Relaxed structures from a DFT study of interstitial V at the Frank partial of interstitial type in Si (Fd-3m)

They can include metastable forms and reference structures, such as a clean host or a free molecule. Learned potentials proposed many of the starting structures, and made any amorphous part.

The defect in the dipole's cell (Si624V, charge -1, net moment 2 μB), relaxed in r2SCAN:
625
Lattice="20.0514 -20.3168 -0.0005 20.2121 20.3168 -0.0013 0 0 15.3992" pbc="T T T"
Si 25.354 -12.406 0.019
Si 18.641 -9.763 0.017
Si 14.129 -9.125 0.001
Si 20.888 -9.027 0.037
Si 14.143 -6.741 0.041
Si 25.584 6.8 0.036
Si 18.81 9.02 0.038
Si 25.598 9.192 -0.003
Si 21.06 9.769 0.017
Si 14.339 12.396 0.019
Si 25.37 -10.066 0.056
Si 27.656 -9.543 0.1
Si 27.652 -7.166 0.113
Si 20.907 -6.681 0.077
Si 29.926 -6.618 0.109
Si 23.182 -6.012 0.098
Si 16.375 -5.883 0.066
Si 29.948 -4.242 0.13
Si 23.215 -3.647 0.138
Si 16.388 -3.507 0.117
Si 11.804 -2.798 0.119
Si 18.664 -2.736 0.127
Si 21.055 2.744 0.13
Si 28.028 2.975 0.135
Si 23.338 3.52 0.125
Si 16.463 3.605 0.14
Si 23.355 5.905 0.069
Si 16.508 5.98 0.099
Si 9.781 6.553 0.131
Si 18.788 6.668 0.078
Si 12.048 7.132 0.118
Si 12.046 9.51 0.099
Si 14.328 10.052 0.057
Si 25.491 -2.969 0.162
Si 18.715 -0.365 0.192
Si 20.989 0.371 0.192
Si 14.175 2.896 0.167
Si 9.759 4.159 0.176
Si 25.428 -0.579 0.282
Si 14.18 0.478 0.28
Si 11.918 -0.289 0.425
Si 27.677 -0.002 0.517
Si 8.292 -1.333 1.47
Si 31.257 1.395 1.453
Si 6.004 -1.132 1.595
Si 33.569 1.175 1.647
Si 35.79 -1.925 1.747
Si 33.669 -1.093 1.665
Si 5.943 1.128 1.653
Si 3.831 1.954 1.739
Si 37.787 1.983 1.736
Si 22.072 18.35 1.731
Si 19.723 -19.146 1.752
Si 17.55 -15.991 1.836
Si 6.39 -4.759 1.839
Si 8.509 -3.625 1.84
Si 31.179 3.738 1.814
Si 33.315 4.827 1.836
Si 22.128 16.008 1.834
Si 19.923 19.16 1.751
Si 24.113 -16.065 1.869
Si 19.746 -15.206 1.854
Si 26.442 -13.26 1.944
Si 13.088 -13.162 1.865
Si 19.746 -12.876 1.897
Si 15.27 -12.207 1.886
Si 21.982 -12.156 1.919
Si 15.275 -9.85 1.925
Si 10.818 -9.532 1.889
Si 17.503 -9.01 1.946
Si 10.867 -7.164 1.885
Si 33.323 -4.736 1.897
Si 35.612 -4.234 1.868
Si 6.359 4.733 1.898
Si 28.873 7.274 1.881
Si 22.211 9.029 1.944
Si 28.901 9.636 1.886
Si 24.439 9.892 1.922
Si 17.709 12.155 1.918
Si 24.443 12.25 1.885
Si 19.944 12.884 1.896
Si 26.625 13.233 1.864
Si 13.252 13.253 1.944
Si 19.934 15.216 1.853
Si 28.743 -10.456 2.03
Si 22.002 -9.823 1.96
Si 24.279 -9.208 1.985
Si 31.006 -7.522 2.036
Si 24.295 -6.851 2.02
Si 17.519 -6.649 1.988
Si 26.578 -6.247 2.046
Si 12.985 -6.004 1.97
Si 19.779 -5.887 2.007
Si 12.975 -3.576 2.035
Si 19.811 -3.523 2.049
Si 15.234 -2.725 2.05
Si 24.505 2.727 2.048
Si 19.899 3.527 2.048
Si 26.735 3.671 2.025
Si 19.933 5.892 2.006
Si 26.763 6.089 1.957
Si 13.117 6.202 2.047
Si 22.198 6.665 1.985
Si 15.398 6.824 2.021
Si 8.696 7.484 2.041
Si 15.418 9.188 1.985
Si 17.694 9.818 1.96
Si 10.961 10.422 2.029
Si 26.609 -3.85 2.079
Si 28.928 -3.351 2.111
Si 22.096 -2.805 2.066
Si 22.119 -0.424 2.126
Si 17.577 0.425 2.124
Si 17.609 2.8 2.067
Si 10.796 3.154 2.136
Si 13.077 3.797 2.083
Si 15.311 -0.333 2.178
Si 24.383 0.321 2.184
V 28.689 1.567 2.197
Si 10.877 0.719 2.426
Si 28.737 -1.028 2.477
Si 8.821 -0.064 3.332
Si 30.741 0.116 3.362
Si 5.025 -1.923 3.542
Si 32.449 -1.569 3.57
Si 2.868 -1.158 3.646
Si 36.771 1.178 3.646
Si 7.145 1.597 3.572
Si 34.615 1.958 3.563
Si 20.741 -18.344 3.681
Si 36.815 -1.136 3.663
Si 2.828 1.154 3.663
Si 18.904 18.358 3.678
Si 20.823 -16.003 3.775
Si 23.042 -15.269 3.797
Si 16.46 -15.218 3.768
Si 23.074 -12.957 3.841
Si 16.426 -12.896 3.809
Si 18.639 -12.099 3.827
Si 11.979 -10.163 3.817
Si 7.585 -7.685 3.797
Si 9.716 -6.52 3.802
Si 5.184 -4.211 3.755
Si 9.735 -4.135 3.789
Si 32.236 -3.874 3.817
Si 7.445 3.879 3.82
Si 34.501 4.253 3.754
Si 30.012 4.358 3.772
Si 30.054 6.7 3.805
Si 32.165 7.811 3.798
Si 25.599 9.186 3.85
Si 27.751 10.271 3.815
Si 21.059 12.111 3.824
Si 23.272 12.922 3.806
Si 16.616 12.962 3.839
Si 23.228 15.244 3.764
Si 16.636 15.278 3.794
Si 18.853 16.014 3.773
Si 25.355 -12.406 3.87
Si 25.37 -10.066 3.909
Si 18.643 -9.76 3.868
Si 14.131 -9.122 3.854
Si 20.891 -9.022 3.889
Si 14.144 -6.739 3.893
Si 20.913 -6.675 3.929
Si 23.189 -6.001 3.948
Si 16.376 -5.882 3.917
Si 23.355 5.905 3.909
Si 16.508 5.98 3.949
Si 18.788 6.668 3.927
Si 25.587 6.792 3.884
Si 18.81 9.02 3.887
Si 21.06 9.769 3.865
Si 14.328 10.052 3.908
Si 14.338 12.396 3.87
Si 27.657 -9.543 3.953
Si 27.654 -7.166 3.97
Si 29.928 -6.617 3.991
Si 29.941 -4.242 4.046
Si 23.228 -3.633 3.986
Si 16.389 -3.506 3.968
Si 25.508 -2.939 4.013
Si 11.804 -2.798 3.97
Si 18.664 -2.735 3.978
Si 18.714 -0.365 4.043
Si 20.987 0.371 4.042
Si 21.055 2.744 3.975
Si 14.175 2.896 4.017
Si 27.982 3.095 3.972
Si 23.337 3.52 3.957
Si 16.463 3.605 3.989
Si 9.76 4.159 4.026
Si 9.782 6.553 3.981
Si 12.048 7.132 3.969
Si 12.046 9.511 3.952
Si 25.497 -0.54 4.123
Si 14.18 0.478 4.131
Si 27.766 0.104 4.233
Si 11.918 -0.289 4.276
Si 8.291 -1.332 5.32
Si 31.355 1.384 5.332
Si 6.003 -1.132 5.445
Si 33.681 -1.101 5.494
Si 5.942 1.128 5.502
Si 33.643 1.164 5.466
Si 19.723 -19.145 5.6
Si 35.798 -1.936 5.58
Si 3.83 1.954 5.588
Si 37.786 1.985 5.582
Si 22.071 18.351 5.58
Si 19.921 19.16 5.598
Si 24.113 -16.065 5.719
Si 17.552 -15.989 5.687
Si 19.749 -15.204 5.705
Si 13.084 -13.179 5.72
Si 19.75 -12.872 5.748
Si 15.266 -12.214 5.741
Si 10.812 -9.542 5.742
Si 10.864 -7.171 5.738
Si 6.389 -4.758 5.69
Si 33.325 -4.729 5.747
Si 35.618 -4.242 5.717
Si 8.508 -3.624 5.69
Si 31.176 3.692 5.672
Si 6.36 4.733 5.748
Si 33.299 4.809 5.687
Si 28.846 7.25 5.737
Si 28.895 9.62 5.743
Si 24.442 12.25 5.735
Si 19.945 12.883 5.745
Si 26.623 13.234 5.715
Si 19.934 15.216 5.702
Si 22.128 16.009 5.683
Si 26.442 -13.26 5.794
Si 21.986 -12.15 5.769
Si 15.273 -9.856 5.776
Si 22.008 -9.816 5.811
Si 24.284 -9.196 5.835
Si 17.502 -9.011 5.797
Si 17.52 -6.65 5.838
Si 12.982 -6.009 5.822
Si 26.737 6.06 5.818
Si 22.2 6.663 5.832
Si 22.212 9.028 5.793
Si 15.419 9.188 5.835
Si 17.694 9.818 5.809
Si 24.438 9.891 5.772
Si 17.709 12.155 5.767
Si 13.252 13.257 5.794
Si 28.744 -10.456 5.882
Si 31.009 -7.528 5.9
Si 24.306 -6.835 5.87
Si 26.588 -6.223 5.896
Si 19.781 -5.884 5.857
Si 26.62 -3.817 5.929
Si 12.973 -3.579 5.886
Si 19.815 -3.52 5.899
Si 22.103 -2.799 5.914
Si 15.233 -2.727 5.9
Si 24.489 2.729 5.885
Si 17.61 2.8 5.917
Si 19.901 3.527 5.896
Si 26.737 3.625 5.902
Si 13.078 3.797 5.933
Si 19.934 5.891 5.854
Si 13.118 6.201 5.897
Si 15.398 6.824 5.871
Si 8.697 7.484 5.892
Si 10.964 10.417 5.886
Si 28.901 -3.188 5.986
Si 22.131 -0.42 5.971
Si 15.31 -0.334 6.028
Si 24.399 0.33 6.017
Si 17.576 0.424 5.975
Si 10.796 3.154 5.986
Si 28.816 -0.762 6.261
Si 10.876 0.72 6.277
Si 8.819 -0.063 7.183
Si 30.839 0.092 7.189
Si 5.023 -1.921 7.392
Si 32.512 -1.576 7.432
Si 7.141 1.597 7.423
Si 34.63 1.951 7.411
Si 20.739 -18.343 7.53
Si 2.866 -1.157 7.495
Si 36.811 -1.139 7.506
Si 2.826 1.155 7.513
Si 36.783 1.177 7.499
Si 18.901 18.357 7.524
Si 20.825 -16.002 7.624
Si 23.043 -15.268 7.647
Si 16.458 -15.219 7.616
Si 7.582 -7.686 7.648
Si 5.182 -4.208 7.604
Si 9.732 -4.135 7.639
Si 29.963 4.19 7.629
Si 34.499 4.246 7.602
Si 29.99 6.58 7.649
Si 32.12 7.745 7.645
Si 23.227 15.244 7.613
Si 16.64 15.275 7.645
Si 18.855 16.013 7.622
Si 23.077 -12.955 7.691
Si 16.429 -12.896 7.66
Si 25.357 -12.402 7.72
Si 18.642 -12.096 7.677
Si 11.956 -10.209 7.666
Si 18.648 -9.755 7.718
Si 14.115 -9.146 7.703
Si 20.898 -9.013 7.738
Si 14.136 -6.756 7.742
Si 9.714 -6.521 7.653
Si 32.24 -3.869 7.667
Si 7.445 3.878 7.67
Si 25.579 6.794 7.74
Si 18.811 9.019 7.737
Si 25.596 9.187 7.702
Si 21.061 9.767 7.715
Si 27.749 10.27 7.668
Si 21.059 12.11 7.673
Si 14.339 12.398 7.719
Si 23.271 12.922 7.655
Si 16.618 12.959 7.689
Si 25.374 -10.06 7.758
Si 27.66 -9.535 7.802
Si 27.656 -7.154 7.818
Si 20.923 -6.662 7.778
Si 29.923 -6.58 7.832
Si 23.203 -5.979 7.798
Si 16.37 -5.891 7.767
Si 23.246 -3.603 7.837
Si 16.386 -3.512 7.818
Si 11.803 -2.8 7.82
Si 18.664 -2.737 7.827
Si 21.056 2.745 7.824
Si 27.913 2.816 7.821
Si 23.339 3.521 7.811
Si 16.465 3.604 7.84
Si 23.349 5.905 7.762
Si 16.509 5.979 7.799
Si 9.782 6.552 7.831
Si 18.79 6.667 7.777
Si 12.049 7.129 7.821
Si 12.048 9.506 7.805
Si 14.329 10.053 7.758
Si 29.933 -4.186 7.876
Si 25.532 -2.9 7.863
Si 18.717 -0.366 7.891
Si 20.994 0.372 7.889
Si 14.176 2.894 7.867
Si 9.759 4.158 7.876
Si 25.524 -0.477 7.975
Si 14.178 0.476 7.98
Si 11.916 -0.29 8.126
Si 27.788 0.283 8.111
Si 8.288 -1.331 9.17
Si 31.366 1.362 9.181
Si 6 -1.132 9.296
Si 33.653 1.158 9.315
Si 35.825 -1.94 9.44
Si 33.717 -1.105 9.361
Si 5.938 1.128 9.354
Si 3.825 1.953 9.441
Si 37.791 1.983 9.437
Si 22.068 18.351 9.428
Si 19.918 19.159 9.446
Si 19.725 -19.146 9.452
Si 17.553 -15.99 9.534
Si 6.386 -4.755 9.539
Si 8.505 -3.623 9.54
Si 31.182 3.665 9.532
Si 33.299 4.8 9.537
Si 22.128 16.01 9.532
Si 24.113 -16.066 9.569
Si 19.75 -15.203 9.553
Si 26.443 -13.26 9.643
Si 13.075 -13.189 9.566
Si 19.753 -12.872 9.596
Si 15.26 -12.218 9.586
Si 21.988 -12.148 9.618
Si 15.27 -9.861 9.624
Si 10.809 -9.552 9.59
Si 17.5 -9.013 9.645
Si 10.863 -7.177 9.586
Si 33.326 -4.73 9.595
Si 35.62 -4.243 9.567
Si 6.359 4.733 9.598
Si 28.841 7.228 9.585
Si 22.21 9.027 9.645
Si 28.895 9.606 9.588
Si 24.436 9.892 9.624
Si 17.711 12.154 9.617
Si 24.44 12.251 9.586
Si 19.945 12.883 9.595
Si 26.619 13.238 9.564
Si 13.253 13.258 9.643
Si 19.935 15.215 9.551
Si 28.744 -10.454 9.729
Si 22.011 -9.813 9.66
Si 24.287 -9.191 9.684
Si 31.006 -7.513 9.738
Si 24.309 -6.828 9.719
Si 17.519 -6.651 9.687
Si 26.59 -6.214 9.744
Si 12.98 -6.014 9.67
Si 19.782 -5.883 9.706
Si 12.972 -3.582 9.734
Si 19.815 -3.52 9.748
Si 15.232 -2.728 9.749
Si 19.905 3.526 9.75
Si 26.74 3.6 9.739
Si 19.934 5.891 9.706
Si 26.733 6.043 9.668
Si 13.119 6.197 9.746
Si 22.199 6.661 9.687
Si 15.399 6.823 9.72
Si 8.697 7.486 9.74
Si 15.42 9.187 9.683
Si 17.695 9.817 9.659
Si 10.962 10.427 9.729
Si 26.624 -3.807 9.78
Si 28.902 -3.164 9.833
Si 22.103 -2.795 9.765
Si 22.13 -0.417 9.822
Si 17.576 0.423 9.822
Si 24.484 2.737 9.75
Si 17.612 2.799 9.767
Si 10.796 3.153 9.835
Si 13.078 3.794 9.783
Si 15.31 -0.335 9.876
Si 24.397 0.34 9.874
Si 28.804 -0.722 10.132
Si 10.876 0.719 10.126
Si 8.82 -0.063 11.032
Si 30.842 0.091 11.046
Si 5.019 -1.92 11.242
Si 32.515 -1.577 11.282
Si 2.86 -1.158 11.347
Si 7.143 1.597 11.271
Si 34.626 1.949 11.267
Si 20.731 -18.345 11.388
Si 36.824 -1.139 11.366
Si 2.82 1.155 11.367
Si 36.781 1.176 11.353
Si 18.911 18.357 11.38
Si 20.823 -16.003 11.474
Si 23.042 -15.268 11.496
Si 16.462 -15.22 11.464
Si 23.076 -12.956 11.54
Si 16.429 -12.897 11.505
Si 18.642 -12.096 11.523
Si 11.956 -10.21 11.515
Si 7.582 -7.685 11.491
Si 9.714 -6.521 11.499
Si 5.181 -4.207 11.455
Si 9.733 -4.135 11.486
Si 32.243 -3.871 11.517
Si 7.444 3.878 11.519
Si 29.964 4.184 11.481
Si 34.504 4.245 11.451
Si 29.991 6.577 11.5
Si 32.119 7.744 11.492
Si 27.747 10.271 11.509
Si 21.058 12.111 11.524
Si 23.269 12.925 11.506
Si 16.619 12.958 11.539
Si 23.226 15.246 11.464
Si 16.642 15.273 11.494
Si 18.857 16.013 11.472
Si 25.357 -12.403 11.568
Si 25.373 -10.061 11.605
Si 18.648 -9.756 11.566
Si 27.659 -9.536 11.649
Si 14.114 -9.147 11.551
Si 20.897 -9.014 11.587
Si 14.136 -6.756 11.591
Si 20.922 -6.663 11.627
Si 23.201 -5.981 11.647
Si 16.37 -5.891 11.615
Si 23.35 5.903 11.619
Si 16.509 5.979 11.649
Si 18.79 6.667 11.628
Si 25.581 6.786 11.592
Si 18.81 9.02 11.588
Si 25.597 9.182 11.55
Si 12.048 9.506 11.646
Si 21.06 9.768 11.566
Si 14.329 10.051 11.606
Si 14.341 12.395 11.567
Si 27.656 -7.156 11.663
Si 29.921 -6.579 11.673
Si 29.935 -4.185 11.716
Si 23.243 -3.606 11.687
Si 16.385 -3.512 11.666
Si 25.529 -2.903 11.714
Si 11.803 -2.8 11.669
Si 18.662 -2.738 11.676
Si 18.714 -0.366 11.739
Si 20.988 0.371 11.739
Si 21.058 2.745 11.682
Si 27.906 2.818 11.681
Si 14.176 2.894 11.717
Si 23.343 3.519 11.679
Si 16.465 3.604 11.689
Si 9.759 4.158 11.725
Si 9.782 6.552 11.68
Si 12.049 7.129 11.666
Si 25.514 -0.481 11.83
Si 14.18 0.476 11.829
Si 11.918 -0.29 11.975
Si 27.769 0.287 11.995
Si 8.289 -1.332 13.018
Si 31.351 1.371 13.04
Si 6.001 -1.132 13.144
Si 33.711 -1.106 13.214
Si 5.942 1.128 13.202
Si 33.638 1.159 13.17
Si 19.71 -19.146 13.31
Si 35.821 -1.94 13.291
Si 3.83 1.953 13.288
Si 37.77 1.982 13.299
Si 22.068 18.352 13.284
Si 19.918 19.16 13.305
Si 24.112 -16.066 13.418
Si 17.551 -15.991 13.384
Si 19.748 -15.206 13.402
Si 13.085 -13.18 13.41
Si 19.749 -12.874 13.445
Si 15.267 -12.215 13.432
Si 10.811 -9.543 13.437
Si 10.864 -7.171 13.433
Si 6.388 -4.757 13.387
Si 33.331 -4.737 13.44
Si 35.623 -4.244 13.415
Si 8.507 -3.624 13.389
Si 31.19 3.687 13.385
Si 6.359 4.733 13.447
Si 33.307 4.808 13.383
Si 28.841 7.251 13.428
Si 28.893 9.621 13.43
Si 24.441 12.252 13.433
Si 19.944 12.884 13.446
Si 26.622 13.236 13.412
Si 19.933 15.216 13.403
Si 22.127 16.01 13.384
Si 26.442 -13.261 13.492
Si 21.985 -12.152 13.467
Si 15.273 -9.857 13.472
Si 22.006 -9.818 13.508
Si 24.283 -9.198 13.532
Si 17.501 -9.013 13.493
Si 17.518 -6.651 13.536
Si 12.982 -6.01 13.519
Si 26.74 6.047 13.522
Si 22.199 6.663 13.54
Si 22.211 9.028 13.495
Si 15.419 9.188 13.534
Si 17.694 9.818 13.51
Si 24.437 9.894 13.47
Si 17.709 12.155 13.469
Si 13.255 13.252 13.49
Si 28.744 -10.456 13.577
Si 31.009 -7.528 13.573
Si 24.303 -6.838 13.568
Si 26.586 -6.227 13.591
Si 19.779 -5.886 13.554
Si 26.62 -3.824 13.625
Si 12.973 -3.579 13.583
Si 19.811 -3.523 13.596
Si 22.098 -2.802 13.615
Si 15.233 -2.727 13.599
Si 24.5 2.726 13.617
Si 17.61 2.799 13.617
Si 19.901 3.527 13.6
Si 26.762 3.608 13.609
Si 13.078 3.796 13.632
Si 19.934 5.891 13.557
Si 13.118 6.201 13.596
Si 15.398 6.824 13.57
Si 8.696 7.484 13.589
Si 10.963 10.417 13.571
Si 28.903 -3.187 13.67
Si 22.119 -0.423 13.671
Si 15.311 -0.334 13.726
Si 24.382 0.324 13.728
Si 17.577 0.424 13.673
Si 10.796 3.154 13.685
Si 28.781 -0.765 14.007
Si 10.877 0.719 13.975
Si 8.821 -0.064 14.881
Si 30.819 0.068 14.882
Si 5.025 -1.923 15.092
Si 32.498 -1.588 15.124
Si 7.145 1.597 15.122
Si 34.582 1.95 15.137
Si 20.74 -18.345 15.232
Si 2.868 -1.158 15.197
Si 36.808 -1.138 15.222
Si 2.828 1.154 15.213
Si 36.747 1.177 15.216
Si 18.899 18.359 15.235
Si 20.822 -16.003 15.324
Si 23.041 -15.269 15.346
Si 16.461 -15.221 15.314
Si 7.585 -7.683 15.341
Si 9.716 -6.518 15.349
Si 5.184 -4.21 15.305
Si 9.735 -4.134 15.336
Si 34.502 4.25 15.302
Si 30.003 4.342 15.312
Si 30.044 6.687 15.336
Si 32.16 7.801 15.337
Si 23.228 15.244 15.314
Si 16.637 15.278 15.348
Si 18.853 16.014 15.324
Si 23.073 -12.957 15.39
Si 16.425 -12.898 15.356
Si 18.638 -12.102 15.374
Si 11.976 -10.17 15.363
Si 32.249 -3.884 15.362
Si 7.445 3.879 15.369
Si 27.751 10.274 15.359
Si 21.059 12.111 15.374
Si 23.272 12.922 15.355
Si 16.616 12.961 15.391
